Computed values

formula, symmetry, system, method, remark, result, experimental value
SrLaPt2Zn2, P-3m1, -, revTPSS, -, formation energy -0.67 eV per atom, -
Mg2CdZnO4, R-3m, +2% uniaxial strain along [0001], HSE06, -, calculated smallest direct gap 3.283 eV, -
rock-salt HfN, -, -, optB88-vdW, -, density of states within about 0.2 eV of the Fermi level 0.306 states/eV per atom; mean Fermi velocity 10.78 10⁵ m/s, -
TiCu3, I4/mmm, on the lattice of TiAl3, PBEsol+SOC, -, "density of states within about 0.2 eV of the Fermi level 0.995 states/eV per atom; largest spin moment on one atom 0.405 μB; largest orbital moment on one atom, in size 0.006 μB", -
NaCd2GaSe4, I-4, -, HSE06, -, calculated smallest direct gap 1.944 eV, -
FeGaGe, P4/nmm, -, LDA, -, density of states within about 0.4 eV of the Fermi level 0.603 states/eV per atom, -
Pd2PtSn, P4/mmm, -, r2SCAN, -, formation energy -0.49 eV per atom, -
NbAuAl, P-6m2, -, LDA, -, volume 16.3 Å³ per atom, -
Ba6S5Te, C2/m, -, SCAN, doubtful: it includes the strain energy of another functional's geometry, formation energy -2.34 eV per atom, -
CeNiO3, R-3c, -, r2SCAN, doubtful, shear modulus (Hill average) 49.55 GPa; Young's modulus (Hill average) 134.7 GPa; elastic constant C11 240.9 GPa; elastic constant C12 178.9 GPa; elastic constant C13 103.7 GPa; elastic constant C33 208.9 GPa, -
bromellite (BeO), -, -, PBEsol, without LO-TO splitting, highest zone-center phonon 871 cm⁻¹, "highest zone-centre phonon 1097 cm⁻¹ (bromellite, Raman)"
SiGe, Pmm2, -, r2SCAN, -, lattice constant a 3.926 Å; lattice constant b 7.849 Å; lattice constant c 5.540 Å; density 3.919 g/cm³; mean distance to the nearest neighbour 2.382 Å, -
Sr2ZnCd3Al2Si2, C2, -, mBEEF, doubtful: it includes the strain energy of another functional's geometry, formation energy -0.26 eV per atom, -
In3Al2As2P3, Imm2, -, r2SCAN, -, formation energy -0.49 eV per atom, -
YScGaN3, P3m1, +1% uniaxial strain along [1-100], HSE06, -, calculated band gap 1.82 eV, -
BaCa3Pd, I4mm, -, PBEsol, -, elastic constant C44 9.43 GPa; Poisson's ratio (Hill average) 0.260; longitudinal speed of sound in a polycrystal 3.256 km/s; transverse speed of sound in a polycrystal 1.854 km/s; elastic Debye temperature 182.8 K, -